## K₂TiO₃ (Cmcm)
HSE06 hybrid DFT results
E_form: -2.5 eV per atom
experiment: formation enthalpy = -1610 kJ/mol

## Zr8GeSi7 (P-1)
r2SCAN meta-GGA results
total magnetic moment per atom: 0.0 Bohr magnetons per atom

## Y₄ZnTe₃ (Cmmm)
r2SCAN+rVV10 results
spectral bandwidth of optical hyperbolicity: 0.00 eV
metric chroma (C*): 7
lightness in CIE L*a*b* colour space: 60.8
CIE a*: 6
color coordinate b*: 3
plasma energy (minimum over polarisation directions): 2.23 eV

## KNd₂NbO₆ (C2/m), temperature: 300, mass of: K, mass: 156.0
Boltzmann equation in the hybrid HSE06, with K's mass set to 156 results
average κ_L at 300 K (HSE06 BTE, one element's mass modified): 3.14 W/(m·K)
κ_L along the highest-κ_L direction with one element's mass modified (BTE, HSE06, 300 K): 3.74 W/(m·K)
HSE06 Boltzmann-transport lattice thermal conductivity κ_l along the poorest-conducting direction at 300 K after mass substitution on one element: 2.71 W/(m·K)
ratio of maximum to minimum directional lattice thermal conductivity at 300 K from the Boltzmann transport equation with HSE06 and a modified atomic mass for one element: 1.38
mean lattice thermal conductivity κ_l at 300 K from HSE06 Boltzmann transport, with all elements monoisotopic and one assigned a different mass: 3.16 W/(m·K)
mean relative phonon linewidth at 300 K (BTE, HSE06, one element's mass changed): 2.75 %

## Sn₃S₄ (C2/m)
HSE06 hybrid DFT results
hole Fermi surface complexity factor (HSE06): 1.6
HSE06 hole effective mass along the lightest direction: 0.19 m_0
maximum effective mass of holes over all directions with the HSE06 hybrid functional: 1.33 m_0
minimum vertical separation between the two highest valence bands near the VBM (HSE06): 0.69 eV
assured hole Fermi surface complexity factor (HSE06): 1.6
assured hole density-of-states effective mass (HSE06): 0.54 m_0

## Cs₂CdSnTe₄ (I4̄2m)
HSE06 hybrid DFT results
theoretical lowest direct bandgap: 2.14 eV

## CaLaGe₂ (Amm2)
r2SCAN meta-GGA results
G-modulus: 40 GPa
modulus of elasticity: 98 GPa

## SrCdF₄ (I4₁/a)
r2SCAN meta-GGA results
E_form: -3.4 eV per atom

## BaFe₂O₄ (Cmc2₁)
r2SCAN+U results
mean free path at which the normalized cumulative κ_ph reaches 0.5 at 300 K in r²SCAN+U BTE calculations: 40.1 nm
four-phonon contribution to the total scattering rate of heat-carrying phonons at 300 K (BTE, r2SCAN+U): 7.7 %

## ScCrBr₆ (P3̄1c)
r2SCAN+U+rVV10 results
remark: the magnetic order is undecided
total magnetic moment per atom: 0.0 Bohr magnetons per atom

## Cu2CdGeTe2S2 (C2)
HSE06 hybrid DFT results
theoretical lowest direct bandgap: 1.13 eV
theoretical energy gap including spin-orbit interaction: 1.03 eV
density: 5.42 g/cc
E_compound − E_competing phases: 30 meV atom⁻¹

## Mg4ZnSe5 (R3m)
HSE06 hybrid DFT results
theoretical lowest direct bandgap: 3.01 eV

## Mg₄TiN₄ (Cmcm), temperature: 300
r2SCAN meta-GGA results
maximum directional lattice thermal conductivity at 300 K from the Boltzmann transport equation with r2SCAN: 15.30 W/(m·K)
κ_L (avg., isotopically pure, 300 K, r2SCAN-BTE): 14.22 W/(m·K)
r2SCAN BTE 4ph share of heat-carrying phonon scattering at T = 300 K: 3.1 %
mean free path above which phonons carry half of the heat at 300 K (Boltzmann transport, r²SCAN): 60.9 nm
κ_lat along the a axis at 300 K from the phonon Boltzmann equation in r2SCAN: 12.27 W/(m·K)
lattice contribution to the thermal conductivity along b at 300 K (Boltzmann transport, r2SCAN meta-GGA): 14.41 W/(m·K)

## A15 Zr₃Au (Pm3̄n), (3 2 1) face
r2SCAN meta-GGA results
γ_surf: 1.9 J/m^2

## Zn₂GaO₂N (P6₃mc), temperature: 300
Boltzmann equation in the hybrid HSE06 results
HSE06 lattice thermal conductivity κ_lat at 300 K, averaged over x, y and z: 52.8 W/(m·K)
lattice thermal conductivity along the least conductive direction at 300 K (BTE, HSE06): 41.33 W/(m·K)
ratio of κ_L along the most conductive direction to that along the least conductive at 300 K (Boltzmann transport, HSE06): 1.41
HSE06-BTE average phonon linewidth normalized by frequency at 300 K: 0.80 %
fractional contribution of the wave-like channel to κ_ph at T = 300 K (BTE, HSE06 force constants): 0.00 %

## Li3Ni5O10 (P1)
r2SCAN+U results
remark: without scattering by spins
κ_ph,a (300 K, r2SCAN+U BTE): 12.31 W/(m·K)
b-axis lattice thermal conductivity κ_l at T = 300 K from Boltzmann transport theory at the r²SCAN+U level: 6.10 W/(m·K)
r²SCAN+U Boltzmann transport lattice thermal conductivity κ_lat along [001] at 300 K: 7.31 W/(m·K)
lattice thermal conductivity along the most conductive direction at 300 K (BTE, r2SCAN+U): 13.43 W/(m·K)
r2SCAN+U BTE mean phonon thermal conductivity at 300 K neglecting phonon-isotope scattering: 9.60 W/(m·K)